First-principles data

compound	symmetry	case	functional	theoretical band gap E_g [eV]
RuCo2Ni2Si10	R-3m, rhombohedral	under biaxial strain of +2% in the (0001) plane	PBE	0.00